DFT results

* twin boundary in MoP (WC-type, twin plane (10-12)): DFT (r2SCAN) (remark: not checked against measurements) grain boundary energy 1.36 J/m², excess volume per area 0.09 Å
* asymmetric 48.2° grain boundary (5 -7 1)/(-1 -1 1) (Σ15) in bcc Mo: RPBE (remark: not checked against measurements) grain boundary energy 1.93 J/m²
* Σ99 (557)[1-10] STGB in FCC aluminum: DFT (PBEsol) (remark: the same calculation in r2SCAN missed its lab check) grain boundary energy 0.446 J/m²
* Σ31 (7-32)[11-2] symmetric tilt grain boundary in diamond-cubic Si: DFT (r2SCAN) (remark: not checked against measurements; may depend on the cell's size) grain boundary energy 0.806 J/m², excess volume per area 0.20 Å
* Σ53 (720)[001] symmetric tilt grain boundary in fcc Ir: DFT (PBEsol) (remark: the same calculation in r2SCAN missed its lab check) grain boundary energy 2.160 J/m²
* the Σ27 (115)[1-10] symmetric tilt grain boundary in CsCl-type RhAl: RPBE (remark: not checked against measurements) grain boundary energy 1.231 J/m²
* the (113)[1-10] symmetric tilt grain boundary in C11b MoSi2: DFT (PBEsol) (remark: not checked against measurements) grain boundary energy 2.167 J/m²
* Σ3(110)/(114)[1-10] asymmetric tilt boundary of body-centered cubic tungsten: DFT (PBEsol) (remark: the same calculation in r2SCAN missed its lab check) grain boundary energy 2.044 J/m²